With r²SCAN, we obtain for MoWO6 (No. 2) a conduction-band effective mass of 0.82 m₀. Calculations on HgBeZnTe3 (No. 156) with LDA yield a conduction-band effective mass of 0.05 m₀.